Compound & Space group & Method & Calculated band gap [eV] \\
\hline
LaRuGe & P4/nmm & DFT-LDA & 0.00 \\